formula  space group  case  functional  remark  result
Al2Se2SrTe2  Pnc2  -  DFT-HSE06  -  calculated direct gap Eg,dir 3.089 eV
AlGaP2  P-4m2  +3% uniaxial strain along [100]  DFT-PBEsol  -  E(ε) − E(0) 6.928 meV per atom; σ_uniaxial (tensile > 0) 3.663 GPa
AgFeS2  I-4  -  DFT-PBEsol  -  lowest q = 0 optical phonon frequency ν_opt (minus sign if imaginary) 38.20 1/cm
CdAl3N  Pm-3m  on the lattice of CdSc3N  DFT-PBEsol  -  lowest q = 0 optical phonon frequency ν_opt (minus sign if imaginary) -198.1 1/cm
HfTi3  Cmcm  -  PET-OMat-S (machine-learned potential)  -  ΔHf 0.04 eV atom⁻¹
Ga4AlP4As  I-4m2  -  DFT (LDA)  -  cell volume per atom 20.2 Å3/atom
Cd3Se2Te3Zn2  R3m  +1.5% biaxial strain in the (0001) plane, other dimensions held  DFT-r2SCAN  without LO-TO splitting  highest optical phonon frequency at Γ 211 1/cm
SeTe3V8  I4mm  -  HSEsol  -  calculated Eg 0.00 eV
CS14  R-3m  at 3 GPa  HSE06+D3  -  relative volume change -20.46 %
AlHf2  I4/mcm  -  OFR2  -  mean density of states in a window of roughly ±0.2 eV centred on EF 1.011 states/eV per atom
Ti3C2N  I4/mmm  -  DFT-PBEsol  -  ΔHf -1.29 eV atom⁻¹
Se4Sn3Sr  Pm-3m  -  DFT-PBEsol  doubtful  mixing energy relative to SnSe and SrSe in the Fm-3m structure 17.22 meV per atom
Mg2S3Sr  P-3m1  -  DD-RSH-CAM  -  calculated direct gap Eg,dir 4.362 eV
Br2F4GeRb2  I4/mmm  +0.75% biaxial strain in the (100) plane  PET-MAD-S 1.6+D3(BJ) (machine-learned potential)  -  cell volume per atom 24.5 Å3/atom
L12 Co3Ti  -  -  DFT-HSE06  doubtful  mean density of states in a window of roughly ±0.2 eV centred on EF 0.224 states/eV per atom; spin polarisation in the vicinity of the Fermi level -84.26 %; maximum site-projected spin moment 1.433 μB
RbKTeSe  P3m1  -  DFT-PBEsol  -  calculated Eg 0.26 eV